Q: What does DFT (r2SCAN) give for Hf-site Nb in monoclinic HfO2 (μ_tot(q = 0) = 1 μB, μ_tot(q = -1) = 2 μB)?
A: The mass-weighted lattice relaxation ΔQ between the 0 and -1 charge states is 1.43 amu^½ Å and the maximum ionic displacement between the 0 and -1 charge states is 0.10 Å.

Q: What does r²SCAN+rVV10//rev-vdW-DF2 give for Cl transfer from adsorbed MoO2Cl to the Mo/Si-terminated tetragonal MoSi2(110) surface to give MoO2* and Cl* (remark: this method puts whole depositions too far uphill)?
A: The ΔE_rxn (species adsorbed separately) is 0.03 eV.

Q: What does r²SCAN+rVV10//rev-vdW-DF2 give for CN-covered Si-terminated Mo5Si3(110) (simulation cell of 1.01 nm² in the surface plane) (remark: not checked against measurements; the surface itself rearranges)?
A: The integral formation energy per adsorbate at 9.9 nm⁻² coverage, vs. CH4(g), NH3(g) and H2(g) is 3.11 eV and the integral formation energy per adsorbate at 10.9 nm⁻² coverage, vs. CH4(g), NH3(g) and H2(g) is 3.22 eV.

Q: What does r²SCAN+rVV10//rev-vdW-DF2 give for the dissociation of Al(CH3CH(CH2)CH3)3Cl* into Al(CH3CH(CH2)CH3)3* and Cl* on Al/Ir-terminated IrAl(110) (remark: the same calculation in rev-vdW-DF2 missed its lab check; a bond is so stretched that an adsorbate may be little more than its pieces; the barrier may be far too high, as the path may not begin at the reactant's lowest pose; only an estimate, as no saddle converged)?
A: The transition-state energy relative to the adsorbed reactant is 0.66 eV.

Q: What does transition-state theory on optB88-vdW//r²SCAN+rVV10 (no better than guessing on published processes) give for the initial uptake of HfCl4 after the inhibitor hexafluoroacetylacetone (enol) (100 Pa; a layer with a one-molecule gap in each cell wherever it stays) on Cu(111) (clean) vs. a-SiO2 (4.1 OH nm⁻²) (P_prec = 10 Pa) (remark: r2SCAN+rVV10 missed its lab check on sticking probabilities; first steps on ideal surfaces, not a film's selectivity; one patch of a glass that a learned potential made; the limits are for a further step that takes 1 s or no time; the slab has a lower form; this approach missed its lab check on selectivity; uptake on Cu(111) is rough)?
A: The minimum log10 ratio of the uptake rate on Cu(111) to that on SiO2 at 150 °C is -8.9, the minimum log10 ratio of the uptake rate on Cu(111) to that on SiO2 at 250 °C is -9.6, the minimum log10 ratio of the uptake rate on Cu(111) to that on SiO2 at 350 °C is -10.5, the upper bound on log10 of the uptake-rate ratio, Cu(111) to SiO2, at 150 °C is 0.0, the upper bound on log10 of the uptake-rate ratio, Cu(111) to SiO2, at 250 °C is 0.0 and the upper bound on log10 of the uptake-rate ratio, Cu(111) to SiO2, at 350 °C is 0.0.

Q: What does ωB97M(2)//PBE0-D3(BJ) give for the gas-phase reaction Zr(NHEt)(NMe2)3 → Zr(NMe2)3 + NHEt (remark: not checked against measurements)?
A: The reaction enthalpy for bond cleavage at 298 K is 392.3 kJ mol⁻¹.

Q: What does transition-state theory on r²SCAN+rVV10 give for HfCl4 adsorbed on a full inhibitor layer of 1,3-dimethylimidazol-2-ylidene (bound by IMe + H* → C5H9N2*; 0.7 per nm²) on amorphous SiO2 with 4.1 OH per nm² (1.45 nm² cell, gas at 10 Pa) (remark: not checked against measurements; one patch of a glass that a learned potential made; the slab has a lower form; with estimated vibrations)?
A: The log10 of the fractional coverage of physisorbed or chemisorbed intact molecules in equilibrium with the gas at 250 °C, not counting reactions is 0.0.

Task: estimate the RPBE on rescaled r²SCAN geometries result for a self-supporting film (orientation (010), thickness 1.84 nm) of NiSi [Pnma, no. 62] (11 atomic planes, ordered array of 3.5 H adatoms per nm² on the upper surface, at 300 K, current flow in the [001] direction) (remark: not checked against measurements).
Answer: ballistic conductance per unit width for a Fermi level shift of -0.2 eV 8.16 G₀/nm, ballistic conductance per unit width for a Fermi level shift of -0.1 eV 8.24 G₀/nm, ballistic conductance per unit width for a Fermi level shift of +0.1 eV 7.67 G₀/nm and ballistic conductance per unit width for a Fermi level shift of +0.2 eV 7.45 G₀/nm

Q: What does DFT (r2SCAN) give for N-site Fe in TiN [Fm-3m, no. 225]?
A: The Fe Bader charge is -1.34 e, the μ(Fe) is 0.0 μ_B, the relaxation volume is 8.5 Å3 and the shortest Fe-Ti interatomic distance is 2.19 Å.

Task: estimate the r²SCAN on HSE06 geometries result for a Ti monovacancy in anatase TiO2 [I41/amd, no. 141] (charge 0, spin 1, about C1 symmetry, nucleus: O with 3 Ti at 1.87 to 2.15 Å, 3.53 Å from the atom with the most spin) (remark: the state is in doubt; in a test radical the isotropic part was over 25% off the all-electron value).
Answer: ¹⁷O isotropic hyperfine coupling constant -1.84 MHz and b(¹⁷O) in A∥ = a + 2b -1.40 MHz

Q: What does rev-vdW-DF2 give for the formation of solid Ir and gaseous 4 POF3 + 9/2 O2 + 1/2 H2O from gas-phase IrH(PF3)4 + 9/2 O3 (remark: this method missed its lab check, putting depositions too far uphill)?
A: The reaction energy (electronic) is -16.20 eV, the thermodynamic driving force as ΔG of reaction at 200 °C, each gas at 1 bar is -18.39 eV, the thermodynamic driving force as ΔG of reaction at 300 °C, each gas at 1 bar is -18.86 eV and the thermodynamic driving force as ΔG of reaction at 400 °C, each gas at 1 bar is -19.31 eV.

Task: estimate the optB88-vdW//rev-vdW-DF2 result for Mo(C2H4)Cl3 adsorbed on Mo(110) (remark: the same calculation in rev-vdW-DF2 missed its lab check).
Answer: formation energy taking Mo(s), CH4(g), HCl(g) and H2(g) as the reference states -3.89 eV

Task: estimate the r²SCAN + harmonic transition-state theory result for near-interface oxygen vacancy in a-HfO2/a-In3GaZn2O8 (0.5 Å into the amorphous In3GaZn2O8 from interface 2, total charge 0, reaction: the O vacancy + H2 → 2 H on its cations) (remark: one path at one site in one model; may include a change elsewhere in the stack; a lower spin state wasn't relaxed; only H's modes are counted, with one too many at the saddle; no tunnelling; not checked against measurements).
Answer: reverse-rate isotope ratio, H over D, at T = 125 °C 1.5 and reverse-rate isotope ratio, H over D, at T = 400 °C 1.2

Q: What does LC-ωPBE-D3(BJ)/SMD//B3LYP-D4 give for H3PO4-facilitated water attack on cluster-modeled SiGe (SiH2(GeH3)-GeH3) with Si-Ge bond rupture in an aqueous medium (3 additional explicit H₂O, etchant at 1 mol L⁻¹, alternative pathway (direct, no adduct) rather than the lowest found) (remark: this method missed its lab check; ωB97M-V's barriers for Ge and SiGe are far above those from measured etch rates)?
A: The maximum Gibbs energy rise from the reactants or any minimum to a later transition state at 25 °C is 149.9 kJ mol⁻¹.

Q: What does DFT (r2SCAN) give for a vacancy of N next to a vacancy of Si in β-Si3N4 [P63/m] (on the N site with 3 Si neighbours at a mean 1.73 Å, net spin 0 μB at charge -1 and 1 μB at charge -2, in a metastable form at charge -1) (remark: a lower electronic state was found; one charge is never the lowest (negative U))?
A: The mass-weighted lattice relaxation ΔQ between the -1 and -2 charge states is 0.48 amu^½ Å and the maximum ionic displacement between the -1 and -2 charge states is 0.04 Å.

Q: What does ωB97M-V//ωB97X-D3(BJ) give for gaseous TiCp(OMe) (name: (cyclopentadienyl)(methoxo)titanium)?
A: The change in cation energy upon geometry optimization from the neutral structure is -0.14 eV.